DFT results

## non-crystalline In–Ga–Zn oxide with [In]:[Ga]:[Zn] = 1:3:2, O atom (bonded to 2 Ga and 1 Zn; 3.72 Å from the defect) at interstitial H (charge -1; as a hydroxyl; nearest metals Ga at 2.4 Å, Zn at 2.6 Å, In at 3.0 Å, Ga at 3.1 Å and Zn at 3.3 Å)
r2SCAN results
remark: such values missed their lab check; a learned potential made the glass; metals trap two of the electrons, and in HSE06 such forms are almost never as stable as charge +1; includes a lasting rearrangement of the glass
C_Q(¹⁷O): 4.13 MHz
quadrupolar asymmetry: 0.39

## bare rutile SnO2(110), reaction Sn(OCH3)* + CH3OH(g) → Sn(OCH3)2* + H* (on O) at a top Sn atom (originally bonded to 5 O), 1.29 nm² cell
ωB97M-V//r2SCAN+rVV10 results
remark: not checked against measurements; a state may be metastable; sensitive to the slab's thickness
reaction energy for uptake of the ligand: 0.02 eV